DFT results

crystal; symmetry; case; theory; remark; bulk modulus B_0 [GPa]; expt.
Fe3Pt2Co3; P-4m2; -; EAM (force field); -; 177; -
trigonal RbLiTiF6; P312; -; vdW-DF-C09; -; 32; -
tetragonal AgPbSeF; P4/nmm; -; r2SCAN; -; 64; -
AgZn2GaO4; Aem2; -; SevenNet-0 (machine-learned potential); -; 114; -
monoclinic SrCd2YTe4; P2/m; -; PBEsol; -; 41; -
orthorhombic Y2TaCo2; Immm; -; SevenNet-0 (machine-learned potential); -; 105; -
tetragonal LiAlTiSe4; I-4; -; PBEsol; -; 21; -
orthorhombic S; C2221; -; LDA; -; 19; S (orthorhombic, Fddd): bulk modulus 7.7 GPa
MoFeIr2; Pmmm; on the lattice of CrFeIr2; r2SCAN; -; 351; -
tetragonal CaLaCo4Ge4; P4/mmm; -; r2SCAN; -; 110; -
tetragonal CuGaCl4; I-4; -; PBEsol; -; 8; -
rhombohedral BiOF; R-3m; lattice fixed to that of HoOF; HSE06; -; 220; -
Rb5RhTeO2; P4/mmm; -; PBEsol; -; 21; -
tetragonal Rb2MnBr4; I4/mmm; -; MACE-MPA-0 (machine-learned potential); not the ground state; 16; -
Ta2Nb2Ru5Co; P-1; -; PET-OMat-S (machine-learned potential); -; 242; -
hexagonal Mn2Pb; P-62m; -; MACE-MPA-0 (machine-learned potential); -; 63; -
trigonal Pt2AuTe6; P-31m; -; PET-OMat-S (machine-learned potential); -; 53; -
tetragonal CuTlSe2; P-4m2; -; BEEF-vdW; -; 41; -
tetragonal Ti3VCo4; P4/mmm; -; MACE-MPA-0 (machine-learned potential); -; 163; -
monoclinic Mg2CdZnO4; Pm; -; MACE-MPA-0+D3(BJ) (machine-learned potential); -; 112; -
orthorhombic Mg3RuPd2InPb2; Amm2; lattice fixed to that of Mg3RuPd2InGe2; PET-MAD-S 1.6 (machine-learned potential); -; 163; -
trigonal Ba2PbTe3; P-3m1; -; PET-OMat-S (machine-learned potential); -; 31; -
hexagonal NdAuAl; P-62m; -; PET-OMat-S (machine-learned potential); -; 81; -
monoclinic ZnMoO4; C2/c; -; rVV10; -; 60; -